Formula, Symmetry, Case, Method, Remark, Result
gas-phase dissociative ionization e⁻ + BCl(NMe2) → BCl + NMe2⁺ (rearranged) + 2 e⁻, -, -, PBE0-D3(BJ)//ωB97X-D3(BJ), not checked against measurements, thermochemical threshold energy at 0 K 9.78 eV
alpha-cristobalite SiO2 (101) surface carrying 4.9 × 10¹⁴ single silanols/cm², -, "band of the O-H stretch of weakly hydrogen-bonded OH bonded to Si (one mode per cell) at the reacting site after the step O-SiMe3* + Sn(NMe2)4 → O-Sn(NMe2)3* + SiMe3(NMe2) (earlier: SiMe3(NMe2) binds at O-H and loses NMe2 as HNMe2), 1.6 nm² surface cell", r2SCAN+rVV10, the product may have lower forms, mean length of the stretching bonds 0.968 Å; Cartesian force constant between the bond's two atoms (along the bond) 47.2 eV/Å²; hydrogen-bond length from H to O 2.30 Å
reaction Mo(CH2CHCH2)Cp(CO)2* → Mo(cyclo[CCHCHCHCH])(CH2CHCH2)(CO)2* + H* on Mo(110) precovered with 9.1 NH per nm², -, supercell area of 1.75 nm², rev-vdW-DF2, "this method missed its lab check on clean surfaces' barriers; the layer has a lower arrangement that the search missed; the barrier may be too high, as the path starts above the reactants' lowest state; the layer rearranges into a higher form than its reference, and a lower one may exist", "activation barrier from the adsorbed reactant 2.44 eV; energy of the transition state relative to the gas-phase reactant -0.59 eV; energy of the transition state less that on the clean surface, both relative to the gas 3.63 eV"
NbAl3, I4/mmm, "Fe on Nb's site, rich limits set by the pure elements or spontaneous vacancies, ignoring other compounds", r2SCAN, not checked against measurements, "solution energy (Nb-rich, Fe from bulk Fe) 1.68 eV; solution energy (Al-rich, Fe from bulk Fe) -0.24 eV"
gas-phase dissociation CoCp(C2Me2)⁺ → CoCp + MeC≡CMe⁺, -, C2Me2: 2-butyne, ωB97M-V//ωB97X-D3(BJ), not checked against measurements, dissociation energy at 0 K 4.61 eV
amorphous indium zinc oxide with an atomic In:Zn ratio of 1:2, -, "Zn atom (bonded to 4 O; 3.47 Å from the defect) at an O vacancy with two H 4.3 Å away (charge 0; as two H on metals; the missing O was bonded to 4 In; the metals nearest to the vacant site are In at 2.2 Å, In at 2.7 Å, In at 2.7 Å, In at 2.9 Å and Zn at 3.0 Å)", r2SCAN, not checked against measurements; a learned potential made the glass; includes a lasting rearrangement of the glass; with the core hole its sign may differ, initial-state Zn 1s binding-energy shift (relative to its element's mean in the defect-free film) 0.02 eV; initial-state Zn 1s binding-energy shift (relative to the same atom without the defect) 0.03 eV
the reaction Al(CH3)2Cl* → Al(CH3)2* + Cl* on Al-terminated θ-CuAl2(001) precovered with 6.8 I per nm², -, 1.46 nm² cell, optB88-vdW//rev-vdW-DF2, the same calculation in rev-vdW-DF2 missed its lab check on clean surfaces' barriers; the saddle has no imaginary mode on a rigid slab; the surface itself rearranges; any barrier to entering the layer is left out, energy of the transition state relative to the gas-phase reactant 0.01 eV
interstitial H in amorphous In-Ga-Zn oxide (In:Ga:Zn = 1:3:2), -, "168-atom sample no. 2, Fermi level at the conduction band minimum, against ½H2", HISS, a learned potential made the glass; not checked against measurements, "formation energy at the most stable site (charge -1, counting only the hydride at -1) 0.18 eV"